Computed values

[HSE06] Cs2NaBi (space group Cmcm): calculated minimum direct band gap = 0.82 eV, bandgap calculated with spin–orbit coupling (SOC) = 0.27 eV, calculated lowest direct bandgap including spin-orbit interaction = 0.40 eV
[r2SCAN] Ba2OsN4 (space group P2_1/m): formation energy per atom = -0.65 eV per atom
[r2SCAN+rVV10] Y8GeTe3Se3 (space group R-3m): bulk elastic modulus = 66 GPa
[r2SCAN+rVV10] NaY(IO3)4 (space group Cc): density-of-states mass md* for holes = 10 m_e, valence band effective density of states Nv at room temperature = 8.4e+20 per cm³, energy separation between the two highest valence bands = 0.00 eV
[r2SCAN+rVV10] Rb2NpI4Cl2 (space group C2/m): V/N = 38.9 A^3/atom
[HSE06] K2SrHgCl6 (space group R3): calculated energy gap = 4.27 eV
[r2SCAN] CaGeSiO5 (space group C2/c): energy above the convex hull = 0.0 meV per atom, E_coh per atom = 5.85 eV per atom, ρ = 4.24 g/cc
[r2SCAN+rVV10] BaCuP (space group Cmcm): CIELAB lightness = 60, CIELAB a* = 8, CIELAB b* = 1, CIELAB chroma = 8
[r2SCAN] Ca2Ir3AgSn4 (space group P-4m2): unscreened intraband plasma energy = 3.99 eV, minimum unscreened ħω_p over polarizations = 2.91 eV, lowest-energy plasmon = 13.72 eV, plasmonic FOM (−Re ε/Im ε) at 633 nm = 0.78, solar absorptivity of the opaque material = 36 %, light transmittance τv of a 10 nm layer = 40 %
[r2SCAN] Ag4Zn (space group C2/m): Ag 4d contribution to N(EF) in states per eV per Ag atom = 0.037, Zn 3d contribution to N(EF) in states per eV per Zn atom = 0.005
[r2SCAN+rVV10] C24H28Ni2 (space group P-1): n(Ni 3d) per atom summed over filled states = 8.6, barycentre of the filled part of the Ni 3d band referenced to the valence band edge Ev = -2.53 eV, n(C 2p) per atom summed over filled states = 3.1, barycentre of the filled part of the C 2p band referenced to the valence band edge Ev = -6.86 eV, n(H 1s) per atom summed over filled states = 0.6, barycentre of the filled part of the H 1s band referenced to the valence band edge Ev = -7.20 eV
[HSE06] In3Sn3Bi (space group P-1): bandgap calculated with spin–orbit coupling (SOC) = 0.00 eV
[r2SCAN] Sc5Ga2As (space group Amm2): n(Sc 3d) per atom summed over filled states = 1.8, centroid of the occupied Sc 3d PDOS (EF = 0) = -1.44 eV, n(Ga 4s) per atom summed over filled states = 1.3, centroid of the occupied Ga 4s PDOS (EF = 0) = -6.22 eV, n(Ga 4p) per atom summed over filled states = 2.8, centroid of the occupied Ga 4p PDOS (EF = 0) = -1.60 eV
[r2SCAN] SrSc5In3 (space group P6_3/mcm): In NQCC (absolute value) = 108 MHz, highest nuclear quadrupole resonance frequency of indium = 17.5 MHz
[r2SCAN] Sc3Rh2IrSn3 (space group P-62m): CIELAB lightness = 77, CIELAB a* = -2, CIELAB b* = 5, CIELAB chroma = 5
[r2SCAN+rVV10] La4SnBiN (space group Cmcm): N(EF) = 0.49 per eV per atom